First-principles data

HSE06 predicts that v<sub>Ga</sub>-Si<sub>As</sub> in gallium monoarsenide (charge -1, spin 1/2, about Cs symmetry, nucleus: Si with 3 Ga at 2.40 Å, part of the defect, 4.15 Å from the atom with the most spin) (remark: this charge is never the stable one; the isotropic part lacks core polarization) has a ²⁹Si A-tensor principal component of least magnitude of -0.01 MHz, an intermediate-magnitude principal value of the ²⁹Si hyperfine tensor of -1.60 MHz and a largest-magnitude principal component of A(²⁹Si) of -3.07 MHz.
HSE06 predicts that Li<sub>i</sub>-Mg<sub>Si</sub> in low quartz (silicon(IV) oxide) (charge 0, spin 1/2, about C1 symmetry, nucleus: Si with 4 O at 1.60 to 1.63 Å, 3.32 Å from the atom with the most spin) (remark: the isotropic part lacks core polarization) has a ²⁹Si A-tensor principal component of least magnitude of 0.29 MHz, an intermediate-magnitude principal value of the ²⁹Si hyperfine tensor of 1.57 MHz and a largest-magnitude principal component of A(²⁹Si) of 1.66 MHz.
HSE06 predicts that Au on Si's site next to In on Si's site in diamond cubic Si in Fd-3m (charge -1, spin 1/2, about Cs symmetry, nucleus: Si with 4 Si at 2.35 to 2.37 Å, 2.36 Å from the atom with the most spin, mean of 2 alike) (remark: the isotropic part lacks core polarization) has a ²⁹Si A-tensor principal component of least magnitude of -9.69 MHz, an intermediate-magnitude principal value of the ²⁹Si hyperfine tensor of -10.9 MHz and a largest-magnitude principal component of A(²⁹Si) of -21.4 MHz.
HSE06 predicts that Cl<sub>C</sub>-Al<sub>Si</sub> in 4H-carborundum (4H polytype, charge +1, spin 1/2, on the hexagonal site of C and the hexagonal site of Si, about Cs symmetry, nucleus: Si with 3 C at 1.83 Å, 1 Cl at 2.48 Å and 3 Si at 2.62 to 2.64 Å, with the most spin) (remark: the isotropic part lacks core polarization) has a ²⁹Si A-tensor principal component of least magnitude of -66.9 MHz, an intermediate-magnitude principal value of the ²⁹Si hyperfine tensor of -67.0 MHz and a largest-magnitude principal component of A(²⁹Si) of -202 MHz.
HSE06 predicts that Si<sub>N</sub>-B<sub>Si</sub> in β-trisilicon tetranitride (charge +1, spin 1/2, on the N site with 3 Si at a mean 1.73 Å, about C1 symmetry, nucleus: Si with 3 N at 1.70 to 1.73 Å and 1 Si at 2.21 Å, 2.21 Å from the atom with the most spin) (remark: the isotropic part lacks core polarization) has a ²⁹Si A-tensor principal component of least magnitude of -22.6 MHz, an intermediate-magnitude principal value of the ²⁹Si hyperfine tensor of -22.8 MHz and a largest-magnitude principal component of A(²⁹Si) of -33.5 MHz.